P2 adspecies on the Si termination of C54 TiSi2(111) by r2SCAN+rVV10//rev-vdW-DF2 (remark: the same calculation in rev-vdW-DF2 missed its lab check; some starts fell apart, so it may be short-lived) => formation energy (against PH3(g) and H2(g)) -1.30 eV
atomic H adsorbed on Si-terminated tetragonal MoSi2(112) precovered with 7.3 O per nm², 1.24 nm² cell by RPBE//rev-vdW-DF2 (remark: the same calculation in rev-vdW-DF2 missed its lab check on clean surfaces; the surface itself rearranges; the layer rearranges into a lower form than its reference; the layer has a lower arrangement that the search missed; may include a further rebuilding of the surface) => formation energy (against H2(g)) -0.41 eV, change in adsorption energy from the clean surface (positive if weaker) 0.06 eV
CH3N(CH3)CH2CHN(CH3)CH3 adsorbed on NiAl(110) exposing both Al and Ni atoms by optB88-vdW//rev-vdW-DF2 (remark: the same calculation in rev-vdW-DF2 missed its lab check) => formation energy (against CH4(g), NH3(g) and H2(g)) 4.73 eV
SiCl2N(CH3)2 adsorbed on RhSi(011) (MnP type, b < a < c setting) with Si termination by r2SCAN+rVV10//rev-vdW-DF2 (remark: the same calculation in rev-vdW-DF2 missed its lab check) => formation energy (against CH4(g), NH3(g), SiH4(g), HCl(g) and H2(g)) -2.43 eV
N_O defect in a-In-Ga-Zn-O with a cation ratio of In:Ga:Zn = 1:4:1, O site with O–Ga bonds of 1.81, 1.93 and 1.94 Å before defect formation, εF at the CBM, μ = ½E(N2) and ½E(O2) by HISS (remark: a learned potential made the glass; not checked against measurements, and a related check on crystals missed; one site in one model; includes a lasting rearrangement of the glass) => formation energy (charge -1) 2.53 eV
RuCp adsorbed on Ru(0001) precovered with 3.9 N per nm², slab area 1.02 × 10⁻¹⁴ cm² per cell by RPBE//rev-vdW-DF2 (remark: the same calculation in rev-vdW-DF2 missed its lab check on clean surfaces; the search may have missed a lower arrangement of the layer) => formation energy (against Ru(s), CH4(g) and H2(g)) 6.16 eV, change in adsorption energy from the clean surface (positive if weaker) 0.00 eV
Ta(CH3)Cl adsorbed on the (10-12) facet of TaSi2 with Si as the terminating layer by r2SCAN+rVV10//rev-vdW-DF2 (remark: the same calculation in rev-vdW-DF2 missed its lab check) => formation energy (against Ta(s), CH4(g), HCl(g) and H2(g)) -1.41 eV
fluorine interstitial defect in a-In-Zn-O, In/Zn = 5/1, site where it relaxes to a fluoride ion in the -1 charge state, F coordinated to Zn (1.94 Å) and In (2.15 Å), Fermi level at the CBM, relative to ½F2 by HSE06 hybrid DFT (remark: a learned potential made the glass; not checked against measurements; one site in one model) => formation energy (charge -1) -2.79 eV
self-trapped holes (a peroxide at charge +2) in amorphous In-Zn oxide (In:Zn = 1:1), on atoms within a few Å of an O site at the top of the valence band, originally bonded to Zn at 1.90 Å, Zn at 1.92 Å, In at 2.13 Å, Fermi level at the conduction band minimum, against the perfect film by HSE06 hybrid DFT (remark: a learned potential made the glass; not checked against measurements, and a related check on crystals missed; one site in one model; includes a lasting rearrangement of the glass) => formation energy (charge +2) 2.46 eV
COOH on Rh(111) by rev-vdW-DF2 (remark: this method missed its lab check) => formation energy (against H2O(g), CH4(g) and H2(g)) 1.16 eV
CHNH2 on Mo(321) by RPBE//rev-vdW-DF2 (remark: the same calculation in rev-vdW-DF2 missed its lab check) => formation energy (against CH4(g), NH3(g) and H2(g)) 1.07 eV
atomic H adsorbed on Ir(111) precovered with 5.0 O per nm², 1.61 nm² cell by optB88-vdW//rev-vdW-DF2 (remark: the same calculation in rev-vdW-DF2 missed its lab check on clean surfaces) => formation energy (against H2(g)) -0.36 eV
CN on Ni(111) by optB88-vdW//rev-vdW-DF2 (remark: the same calculation in rev-vdW-DF2 missed its lab check) => formation energy (against CH4(g), NH3(g) and H2(g)) 2.10 eV
+2 charge state of the peroxide created when holes self-trap in amorphous 2:3:1 In-Ga-Zn oxide, on atoms within a few Å of an O site at the top of the valence band, originally bonded to Ga at 1.79 Å, In at 2.06 Å, Fermi level at the conduction band minimum, against the perfect film by HISS (remark: a learned potential made the glass; not checked against measurements, and a related check on crystals missed; one site in one model) => formation energy (charge +2) 3.75 eV
SiHF2/t-WSi2(112) (Si-terminated) by rev-vdW-DF2 (remark: this method missed its lab check) => formation energy (against HF(g), SiH4(g) and H2(g)) -3.26 eV
V_O near the Al2O3/GaN(0001) interface, 1.1 Å into the amorphous Al2O3 from interface 1, the Ga face, (0001), of GaN against Al2O3, at a site bonded to 2 Al + 1 Ga, Fermi level at the VBM of GaN, against O2 molecules by r2SCAN meta-GGA (remark: one site in one model; not checked against measurements) => formation energy (charge 0) 5.97 eV